At the r2SCAN+rVV10 level, HgPt2Se3 [P-3m1] shows a volumetric mass density of 10.93 g/cm³, a ΔE vs. competing phases of -55 meV/atom, a cohesion energy of 3.94 eV/atom and a DOS at E_F of 0.11 per eV per atom. Measurements on it find a density of 10.9 g/cm³ (jacutingaite, synthetic). According to DFT-r2SCAN, TlAgF6 [P4212] has a volumetric mass density of 6.57 g/cm³, a ΔE vs. competing phases of 29 meV/atom and a cohesion energy of 2.83 eV/atom. According to DFT-r2SCAN, GeHf9Ni4 [P6_3/mmc] has a volumetric mass density of 12.51 g/cm³, a ΔE vs. competing phases of 226 meV/atom, a cohesion energy of 5.91 eV/atom and a DOS at E_F of 1.20 per eV per atom. At the DFT-r2SCAN level, NiPd3S4 [P4_2/m] shows a volumetric mass density of 6.28 g/cm³, a ΔE vs. competing phases of -16 meV/atom and a cohesion energy of 4.08 eV/atom. At the DFT-PBE level, ScZrBi [Pmmn] shows a volumetric mass density of 7.96 g/cm³, a ΔE vs. competing phases of 111 meV/atom, a cohesion energy of 4.63 eV/atom and a DOS at E_F of 0.78 per eV per atom. At the DFT-PBE level, AgLi3Sr5 [I4mm] shows a volumetric mass density of 2.77 g/cm³, a ΔE vs. competing phases of 37 meV/atom, a cohesion energy of 1.76 eV/atom and a DOS at E_F of 1.05 per eV per atom. At the DFT-r2SCAN level, O9P2Ti2 [I4/mmm] shows a volumetric mass density of 2.10 g/cm³ and a cohesion energy of 6.02 eV/atom. At the DFT-PBE level, Ta4Cu3Be2Al3 [Amm2] shows a volumetric mass density of 10.11 g/cm³, a ΔE vs. competing phases of 23 meV/atom, a cohesion energy of 5.31 eV/atom and a DOS at E_F of 0.48 per eV per atom. According to r2SCAN+U, CaO3Sn [R-3] has a volumetric mass density of 5.14 g/cm³ and a ΔE vs. competing phases of 13 meV/atom. When CaO3Sn (perovskite type, Pnma) is measured, the density is 5.572 g/cm³ (X-ray cell volume). According to DFT-r2SCAN, Fe3Os3Ga2 [P-4m2] has a volumetric mass density of 13.81 g/cm³, a ΔE vs. competing phases of 143 meV/atom, a cohesion energy of 5.47 eV/atom and a DOS at E_F of 0.80 per eV per atom. At the DFT-r2SCAN level, BaMn2O6Th [P4/mmm] shows a volumetric mass density of 7.84 g/cm³, a ΔE vs. competing phases of 53 meV/atom, a cohesion energy of 6.05 eV/atom and a DOS at E_F of 0.12 per eV per atom. According to DFT-r2SCAN, FeO6Sb2 [P4_2/mnm] has a volumetric mass density of 6.36 g/cm³, a ΔE vs. competing phases of 16 meV/atom, a cohesion energy of 4.53 eV/atom and a DOS at E_F of 0.18 per eV per atom. At the DFT-PBE level, MnC2O5 [Fdd2] shows a volumetric mass density of 1.55 g/cm³, a ΔE vs. competing phases of 126 meV/atom and a cohesion energy of 5.68 eV/atom. At the DFT-r2SCAN level, RbInP2O7 [P21/c] shows a volumetric mass density of 3.82 g/cm³, a ΔE vs. competing phases of -48 meV/atom and a cohesion energy of 5.10 eV/atom. According to DFT-r2SCAN, FeCr2Se4 [C2/m] has a volumetric mass density of 5.76 g/cm³. In experiments on it, the density is 5.71 g/cm³ (monoclinic, NiAs-related, X-ray). At the DFT-r2SCAN level, FeH8Pu [Fm-3m] shows a volumetric mass density of 7.71 g/cm³, a ΔE vs. competing phases of 140 meV/atom, a cohesion energy of 2.76 eV/atom and a DOS at E_F of 0.12 per eV per atom. According to DFT-r2SCAN, YbTaO4 [C2/c] has a volumetric mass density of 9.74 g/cm³, a ΔE vs. competing phases of -55 meV/atom and a cohesion energy of 6.92 eV/atom. At the DFT-r2SCAN level, Al6Pt5Y3 [Immm] shows a volumetric mass density of 9.40 g/cm³, a ΔE vs. competing phases of -13 meV/atom, a cohesion energy of 5.65 eV/atom and a DOS at E_F of 0.42 per eV per atom. According to r2SCAN+U, BiFeO6Sr2 [I4/m] has a volumetric mass density of 6.73 g/cm³ and a ΔE vs. competing phases of 6 meV/atom. At the DFT-r2SCAN level, YScSe2 [R-3m] (no spin) shows a volumetric mass density of 5.48 g/cm³, a cohesion energy of 5.20 eV/atom and a DOS at E_F of 0.55 per eV per atom. According to DFT-r2SCAN, O6Pa2Sr [P6_3/mcm] has a volumetric mass density of 6.74 g/cm³ and a cohesion energy of 7.17 eV/atom. According to DFT-r2SCAN, Mg6Cu16Si7-type Ge7Mn6Ni16 has a volumetric mass density of 8.21 g/cm³, a ΔE vs. competing phases of -22 meV/atom, a cohesion energy of 4.48 eV/atom and a DOS at E_F of 0.63 per eV per atom. At the DFT-r2SCAN level, BeNZr2 [Cmcm] shows a volumetric mass density of 6.10 g/cm³, a cohesion energy of 6.02 eV/atom and a DOS at E_F of 0.364 per eV per atom. According to DFT-r2SCAN, B2Re2Ru [P6_3/mmc] has a volumetric mass density of 14.81 g/cm³, a ΔE vs. competing phases of 29 meV/atom, a cohesion energy of 7.03 eV/atom and a DOS at E_F of 0.38 per eV per atom. At the r2SCAN+U level, Ca2CrFeO5 [Ima2] shows a volumetric mass density of 4.06 g/cm³. According to DFT-r2SCAN, AlMo2Si3 [C2] has a volumetric mass density of 6.10 g/cm³, a ΔE vs. competing phases of 41 meV/atom, a cohesion energy of 5.21 eV/atom and a DOS at E_F of 0.52 per eV per atom. According to DFT-PBE, NaPd3 [Pm-3m] has a volumetric mass density of 8.78 g/cm³, a cohesion energy of 3.06 eV/atom and a DOS at E_F of 1.25 per eV per atom. At the DFT-r2SCAN level, C15 Ir2Sc [Fd-3m] shows a volumetric mass density of 14.32 g/cm³, a ΔE vs. competing phases of 37 meV/atom, a cohesion energy of 6.90 eV/atom and a DOS at E_F of 0.61 per eV per atom. According to vdW-DF-cx, Br2Mg2Te [R-3m] has a volumetric mass density of 4.12 g/cm³. According to DFT-PBE, Nb6TaTi3 [P4mm] has a volumetric mass density of 8.22 g/cm³, a ΔE vs. competing phases of 48 meV/atom, a cohesion energy of 6.54 eV/atom and a DOS at E_F of 1.83 per eV per atom. At the rev-vdW-DF2 level, F6MgSn2 [R3] shows a volumetric mass density of 4.21 g/cm³ and a ΔE vs. competing phases of 82 meV/atom. According to r2SCAN+rVV10, BiMn3Rh4 [R-3m] has a volumetric mass density of 10.85 g/cm³, a ΔE vs. competing phases of -11 meV/atom, a cohesion energy of 4.90 eV/atom and a DOS at E_F of 0.20 per eV per atom.